Simulation summary

We ran DFT-HSE06 on iodine substituting for selenium (I_Se) in ScSe2 (space group C2/m) (Wyck. 4i, x/a = 0.19, y/b = 0, z/c = 0.72) and found that its transition level above valence band (+1/0) is 0.88 eV and its transition level below conduction band (+1/0) is 0.02 eV.
We ran DFT-HSE06 on gold substituting for lanthanum (Au_La) in hexagonal lanthana and found that its transition level above valence band (0/-2) is 2.21 eV, its transition level below conduction band (0/-2) is 3.06 eV, its transition level above valence band (-2/-4) is 4.25 eV and its transition level below conduction band (-2/-4) is 1.03 eV.